LaTa$_{2}$Ir$_{2}$ [I4/mmm, No. 139] was studied in MS2, where its mean density of states in a window of roughly ±0.2 eV centred on E$_{F}$ equals 0.632 states/eV per atom. Within PBEsol, LaPdMgGa2 [F222] (remark: doubtful: it relaxed to a cell whose proportions differ from the given one's by over 8%) is found to have a mean density of states in a window of roughly ±0.2 eV centred on E$_{F}$ of 0.859 states/eV per atom, an elastic stiffness c11 of 60.22 GPa, an elastic stiffness c12 of 101.8 GPa, an elastic stiffness c13 of 78.11 GPa, an elastic stiffness c33 of 104.5 GPa and an elastic stiffness c44 of 42.35 GPa.